Calculated properties

r²SCAN+rVV10//rev-vdW-DF2 predicts that bond cleavage in adsorbed CH₃NH₂ yielding CH₂NH₂* + H* on the Mo/Si termination of tetragonal MoSi₂(110) (remark: not checked against measurements) has a ΔE_rxn (species adsorbed separately) of 0.61 eV.
ωB97M-V//r²SCAN+rVV10 predicts that the etch step *TiCl2 + *O + HF(g) + HF(g) → *TiCl2-F + *O-H + HF(g), where F is shared with Ti (HF splitting its H-F bond over TiCl2 and O, with a second HF as the proton's relay) on chlorine-covered rutile TiO₂(110) with 2.6 on-top and 2.6 bridge-site Cl atoms per nm² (initial bond lengths of one Ti at the site: Ti–O 1.83, 1.84, 1.96, 2.01 Å and Ti–Cl 2.47, 2.50 Å, 1.15 nm² cell) (remark: not checked against measurements; includes the strain of a crowded layer; other bonds change too; sensitive to the slab's thickness; the product isn't quite the equation's) has an E_rxn, isolated reactants to isolated products of -0.57 eV, an energy of the adsorbed products relative to the separated reactants, before desorption of -1.55 eV and an E_des of the gaseous product of 0.98 eV.